{"compound": "nickel monoaluminide (NiAl)", "space_group": "Pm-3m, #221", "system": "randomly distributed substitutional S on Al sites, defect-to-lattice-site ratio 6.1:100, corresponding to 12% of the aluminum positions", "method": "PBEsol", "remark": "many defects may have changed form on relaxing; not fully relaxed", "shortest distance from S to the nearest S [Å]": 2.94, "shortest distance from S to the nearest Al [Å]": 2.28, "shortest distance from S to the nearest Ni [Å]": 2.10, "shortest distance from Al to the nearest Al [Å]": 2.73, "shortest distance from Al to the nearest Ni [Å]": 2.33, "shortest distance from Ni to the nearest Ni [Å]": 2.46}